{"formula": "bare Si(001)-2×1 surface", "case": "reaction AsH3(g) → AsH2* + H* (dissociative adsorption) at neighbouring atoms of two dimers in one row (bare Si and bare Si), 2.36 nm² slab cell", "xc": "transition-state theory on RPBE//r2SCAN+rVV10", "remark": "r2SCAN+rVV10 missed its lab check on barriers; a state with two lone dangling bonds may have a lower, spin-polarized form", "lg(k/s⁻¹), adsorbed state → TS, at 400 °C": 11.0, "lg(k/s⁻¹), adsorbed state → TS, at 600 °C": 11.3, "lg(k/s⁻¹), adsorbed state → TS, at 800 °C": 11.5, "lg(k/s⁻¹), adsorbed state → TS, at 1000 °C": 11.7}
{"formula": "a-HfO2 with a surface OH coverage of 6.7 per nm²", "case": "reaction O-[C5H13O2Si]* + HfCp(NMe2)3 → O-Hf(C5H5)(NMe2)2* + [C5H13O2Si]NMe2* (HfCp(NMe2)3 = (cyclopentadienyl)tris(dimethylamido)hafnium) at a full inhibitor layer of trimethoxy(propyl)silane (bound by Si(nPr)(OMe)3 + H* → SiC5H13O2* + CH4O; 2.5 per nm²), less one molecule per cell,, in-plane cell area 1.19 nm², pressure of the gas 10 Pa", "xc": "transition-state theory on r2SCAN+rVV10", "remark": "not checked against measurements; a higher saddle may lie on the way; an unconfirmed saddle; one patch of a glass that a learned potential made; with estimated vibrations", "base-10 logarithm of the Arrhenius A factor for reaction from the adsorbed precursor state in s⁻¹ at 250 °C": 10.0, "log10(k/s⁻¹) from the adsorbed state at 250 °C": -9.9}
{"formula": "gas-phase ion-pair dissociation e⁻ + CHF2Cl → CHF2⁺ + Cl⁻ + e⁻", "xc": "B2GP-PLYP-D3(BJ)//ωB97X-D3(BJ)", "remark": "not checked against measurements", "thermochemical threshold at 0 K [eV]": 8.73}
{"formula": "B-substituted Ga0.75Sc0.25N in the zinc blende structure, with a B cation site fraction of 2.08%", "case": "fully relaxed, single Ga35Sc12BN48 SQS", "xc": "r2SCAN", "remark": "not checked against measurements", "a-axis length [Å]": 4.574}
{"formula": "H3PO4-mediated Si–N bond cleavage in the Si(NH2)2F-NHSiH3 cluster model of SiN_x in water", "case": "1 further explicit water, etchant at 1 mol/L, associative path", "xc": "ωB97M-V/C-PCM//B3LYP-D4", "remark": "this method missed its lab check", "complexation free energy at 25 °C (reactant complex minus separated reactants) [kJ/mol]": 20.5, "free energy of the Si–O bond-forming transition state TS1 relative to the isolated reactants at 25 °C [kJ/mol]": 17.7, "ΔG of the first intermediate (adduct) vs. separated reactants at 25 °C [kJ/mol]": -37.5, "relative Gibbs energy of TS2 (2 H transfers, 25 °C, separated reactants = 0) [kJ/mol]": -9.6, "ΔG of the second intermediate vs. separated reactants (adduct, 25 °C) [kJ/mol]": -59.9, "free-energy change at 25 °C on going from the isolated reactants to the third transition state (formation of the Si-O bond) [kJ/mol]": -28.1}
{"formula": "hole-induced peroxide defect (self-trapped holes, net charge +2) in amorphous In-Ga-Zn oxide of atomic ratio In:Ga:Zn = 1:3:6", "case": "on atoms within a few Å of an O site at the top of the valence band, originally bonded to Ga at 1.86 Å, Zn at 1.92 Å, In at 2.11 Å, Fermi level at the conduction band minimum, against the perfect film", "xc": "HSE06", "remark": "a learned potential made the glass; not checked against measurements, and a related check on crystals missed; one site in one model", "ΔEf (charge +2) [eV]": 4.30}
{"formula": "MoHCl + H channel of gas-phase MoH2Cl dissociation", "xc": "B2GP-PLYP-D3(BJ)//ωB97X-D3(BJ)", "remark": "not checked against measurements", "bond dissociation energy at 0 K [eV]": 2.40}
{"formula": "amorphous In-Ga-Zn-O (In:Ga:Zn = 5:1:6)", "case": "O atom (bonded to 2 In, 1 Ga and 1 Zn; 2.84 Å from the defect) at an O vacancy holding one H (charge -1; as H on metal; the missing O was bonded to 1 In, 1 Ga and 1 Zn; nearest metals In at 1.7 Å, In at 2.0 Å, In at 2.3 Å, Zn at 2.3 Å and Zn at 3.7 Å)", "xc": "LAK on r2SCAN geometries", "remark": "such values missed their lab check; a learned potential made the glass; the structure isn't a minimum in HSE06; metals trap two of the electrons, and in HSE06 such forms are almost never as stable as charge +1", "oxygen-17 quadrupolar coupling C_Q [MHz]": 2.99}